SnSiGe2 (space group P-4m2)
functional: r2SCAN+SOC
remark: doubtful: it includes the strain energy of another functional's geometry
SiGe–SnGe mixing energy (F4̄3m endmembers as reference): 49.31 meV atom⁻¹